Task: estimate the r2SCAN+rVV10 result for Mg_6 cluster on 1L-WSe$_{2}$ (lowest-energy flat-lying configuration).
Answer: shortest Mg-Mg bond length in the cluster 3.12 angstrom, distance to the nearest surface Se atom 2.96 angstrom, net spin magnetization of the cluster by Hirshfeld partitioning 0.0 μ_B and energy to detach the cluster from the support with its shape held frozen (positive if bound) 2.54 eV

Q: What does ωB97X-D3(BJ) give for the transition state of the gas-phase ligand exchange Ni(CH2CHCH2)Cp + SiH3N(CH3)2 → Ni(N(CH3)2)Cp + SiH3CH2CHCH2 (triplet pathway)?
A: The imaginary-mode wavenumber (magnitude) is 230 1/cm, the Hirshfeld partial charge summed over the first reactant's atoms is 0.18 e and the fragment spin population of reactant 1 is 1.90.

Q: What does r2SCAN-D4//ωB97X-D3(BJ) give for the gas-phase dissociative electron attachment e⁻ + SeMe2 → SeMe + CH3⁻ (remark: not checked against measurements)?
A: The thermochemical threshold E$_{th}$(0 K) is 2.57 eV.

Q: What does PBE0-D3(BJ)//ωB97X-D3(BJ) give for the gas-phase ligand exchange Rh(CH2CHCH2)3 + AlH(CH3)2 → RhH(CH2CHCH2)2 + Al(CH2CHCH2)(CH3)2 (remark: not checked against measurements)?
A: The relative enthalpy ΔH of the singlet TS in step 2 of 2 at 298 K (separated reactants as zero) is -48.3 kJ mol⁻¹.

Task: estimate the r2SCAN meta-GGA result for an O atom (bonded to 1 In, 2 Ga and 1 Zn; 3.00 Å from the defect) at interstitial H (charge -1; as H on metal; nearest metals Ga at 1.6 Å, Ga at 2.4 Å, Zn at 2.4 Å, Zn at 2.9 Å and In at 3.2 Å) in amorphous 5:1:6 indium-gallium-zinc oxide (remark: such values missed their lab check; a learned potential made the glass; usually not the lowest form at this charge).
Answer: ¹⁷O QCC (C_Q) 2.64 MHz and asymmetry η$_{Q}$ of the quadrupole coupling tensor 0.70

Task: estimate the ωB97M-V/SMD//B3LYP-D4 with no outer waters result for Au(S$_{2}$O$_{3}$)$_{2}$³⁻ (aq) (linear, singlet, ligand bound by 2 S; ligand, in any protonation state: thiosulfate).
Answer: IAO net charge q(Au) 0.30 e and average net charge per S$_{2}$O$_{3}$ ligand from IAO population analysis -1.65 e

Task: estimate the PBE0-D3(BJ)//ωB97X-D3(BJ) result for the gas-phase dissociation APTES → CH3CH2OSi(O)(OCH2CH3)CH2CH2CH2NH2 + C2H5 (parent molecule: (3-aminopropyl)triethoxysilane) (remark: not checked against measurements).
Answer: bond dissociation energy D_0 3.65 eV

Q: What does DD-RSH-CAM give for a $\mathrm{Ga_{Ta}}$ center in ferroelectric TaLiO$_{3}$ (remark: a further charge may be stable)?
A: The lowest stable charge state q is -2 e.

Q: What does scalar-relativistic r2SCAN give for an isolated neutral Ne–Pb atom pair (spin-polarized (unrestricted), lowest state found)?
A: The mean-square total spin ⟨S²⟩ at a distance of 2 Å is 2.01, the mean-square total spin ⟨S²⟩ at a distance of 2.2 Å is 2.01, the mean-square total spin ⟨S²⟩ at a distance of 2.4 Å is 2.00, the mean-square total spin ⟨S²⟩ at a distance of 2.6 Å is 2.00 and the mean-square total spin ⟨S²⟩ at a distance of 2.8 Å is 2.00.

Task: estimate the r2SCAN meta-GGA result for $\mathrm{H_{i}}$-$\mathrm{Be_{C}}$ in diamond (C) (charge -1, Cs symmetry, local vibrational mode: the 2nd highest of 3).
Answer: change in harmonic wavenumber upon deuteration at the defect's H site -457.4 1/cm, harmonic frequency ratio r = ω(H)/ω(D) for deuterium substitution of the defect's hydrogen 1.281 and isotopic shift Δω in the harmonic approximation (¹³C relative to ¹²C at a site 1.12 Å from the H of the defect) -10.6 1/cm

Task: estimate the HISS result for O-site vacancy in 2:1 Ga:Zn amorphous oxide (cation atomic ratio) (structure 3, 168 atoms per cell, E$_{F}$ = E$_{C}$, μ = ½E(O$_{2}$)) (remark: a learned potential made the glass; not checked against measurements).
Answer: E$_{form}$,min + E$_{mig}$ (long-range), charge +2 6.02 eV

Q: What does scalar-relativistic r2SCAN give for an isolated neutral Ca–Ir atom pair (lowest-lying electronic state obtained)?
A: The highest occupied molecular orbital energy at a separation of 0.7 Å is -2.56 eV, the highest occupied molecular orbital energy at a separation of 0.8 Å is -3.18 eV, the highest occupied molecular orbital energy at a separation of 0.9 Å is -3.31 eV, the highest occupied molecular orbital energy at a separation of 1 Å is -3.34 eV, the highest occupied molecular orbital energy at a separation of 1.1 Å is -3.31 eV and the highest occupied molecular orbital energy at a separation of 1.2 Å is -3.27 eV.

Q: What does LAK on r2SCAN geometries give for a Zn atom (bonded to 5 O at 1.96 to 2.35 Å) in amorphous 1:3:6 indium-gallium-zinc oxide (melt-quench model no. 3, without defects) (remark: such values missed their lab check; a learned potential made the glass)?
A: The C_Q(⁶⁷Zn) is 35.1 MHz.

Q: What does LC-ωPBE-D3(BJ)/SMD//B3LYP-D4 give for Ge-Si bond breaking by F⁻(aq) in SiGe modeled as a GeH(SiH$_{3}$)F-SiH$_{3}$ cluster (associative attack at 1 molar etchant, with 3 more water molecules included explicitly) (remark: this method missed its lab check; ωB97M-V's barriers for Ge and SiGe are far above those from measured etch rates)?
A: The largest free energy barrier at 25 °C measured from the reactants or any preceding minimum is 162.4 kJ mol⁻¹ and the base-10 logarithm of the per-bond Eyring rate in s⁻¹ at 25 °C and an etchant concentration of 1 mol L⁻¹ is -15.7.

Q: What does B3LYP-D4/C-PCM give for the first transition state in the aqueous cleavage of the Zr-N bond of Zr(OH)3-NH2 (a cluster model of the oxidised surface of a nitride of Zr) by HF (3 further explicit waters, etchant at 1 mol/L, a path on which the metal first binds the new group; at this point: Zr-F forms)?
A: The Zr–N distance to the leaving group is 2.356 angstrom, the abs(ν$_{imag}$) is 122 1/cm, the forming Zr–F bond distance is 2.922 angstrom and the angle θ between the incipient bond and the bond to the leaving group (LG) is 146 deg.

Q: What does ωB97M-V//r2SCAN+rVV10 give for TiCl$_{4}$ on clean hexagonal La$_{2}$O$_{3}$(0001) (associative (non-dissociative) adsorption at 0.83 nm⁻²) (remark: not checked against measurements)?
A: The electronic adsorption energy ΔE$_{ads}$, exothermic negative is -2.93 eV.

Task: estimate the B3LYP-D4/C-PCM with 12 explicit outer waters result for [Bi(SO$_{4}$)(H$_{2}$O)$_{6}$]⁺(aq) (capped trigonal prismatic, singlet, ligand bound by 1 sulfuryl O; ligand, in any protonation state: sulfate).
Answer: mean bond length from Bi to the ligand's sulfuryl O 2.341 Å, d$_{avg}$(Bi–OH₂) 2.508 angstrom, count of donated hydrogen bonds to outer-sphere water 10 and number of H-bonds accepted by the solute from the outer waters 7

Q: What does ωB97M-V/SMD//B3LYP-D4 give for the splitting of Ga(OH)$_{2}$(H$_{2}$O)-NHGa(OH)$_{2}$(H$_{2}$O) (model cluster for GaN) at its Ga–N bond by aqueous HF with two etchant molecules taking part (explicit solvation by 3 extra waters, 1 molar etchant in preassociated form, bond from metal to entering group formed first) (remark: this method missed its lab check; no saddle was found, so a constrained structure stands in for it; includes the metal's uptake of water; the metal may hold too few waters; forms with a further bridge, which can be much lower, were left out)?
A: The relative electronic energy of TS3 (Ga–N scission with H transfer, separated reactants = 0) is -68.7 kJ mol⁻¹.

Task: estimate the r2SCAN meta-GGA result for an In atom (bonded to 6 O; 2.95 Å from the defect) at interstitial H (charge +1; as a hydroxyl; nearest metals Ga at 2.4 Å, Ga at 2.5 Å, In at 2.6 Å, In at 2.9 Å and In at 3.1 Å) in amorphous In-Ga oxide (In:Ga = 1:2) (remark: such values missed their lab check, which had only other elements; a learned potential made the glass).
Answer: C_Q(¹¹⁵In) -134 MHz and asymmetry η$_{Q}$ of the quadrupole coupling tensor 0.84

Q: What does CCSD(T)//ωB97X-D3(BJ) give for the gas-phase dissociative electron attachment e⁻ + Si(NH2)(NMe2) → Si(NH2) + NMe2⁻ (remark: not checked against measurements)?
A: The thermochemical threshold E$_{th}$(0 K) is 3.28 eV.

Q: What does rev-vdW-DF2 give for the CH$_{3}$CH$_{2}$CH$_{2}$ adsorbate on the Hf/N-terminated HfN(100) facet (remark: this method missed its lab check; the program warned about an electronic state)?
A: The formation energy relative to CH$_{4}$(g) and H$_{2}$(g) is 1.19 eV.

Q: What does rev-vdW-DF2//r2SCAN+rVV10 give for the reaction [C4H9S]* + TiCl4 → Cl* + [C4H9S]TiCl3 at a full inhibitor layer of butanethiol (bound by BuSH + OH* → C4H9S* + H2O; 2.7 per nm²), less one molecule per cell, on amorphous TiO$_{2}$ with 4.1×10¹⁴ OH/cm² (supercell area of 1.46 nm²) (remark: not checked against measurements; one patch of a glass that a learned potential made)?
A: The ΔE, separated reactants → separated products is 0.22 eV.

Task: estimate the PBE0-D3(BJ) result for the gas-phase reaction Pt(MeCp)HMe2 → Pt(MeCp)Me + CH4.
Answer: magnitude of the imaginary frequency at the transition state 490 1/cm, breaking Pt-H bond length in the transition state 1.611 angstrom, breaking Pt-C bond length in the transition state 2.205 angstrom and d$_{TS}$(C-H), forming bond 1.333 angstrom

Task: estimate the r2SCAN meta-GGA result for Nb on Al's site in Al3Sc [Pm-3m].
Answer: relaxation volume in a 216-site supercell 7.7 Å^3, separation between the defect atom and its nearest Al neighbour 2.83 angstrom and QTAIM charge of the Nb defect atom -0.39 e